Calculated properties

crystal, symmetry, system, theory, electron effective mass [electron masses]
Zn₂HfGeO₆, #146, at 4 GPa, GGA-PBEsol, 0.31
AlB3P4, P-6m2, -, DFT-LDA, 0.30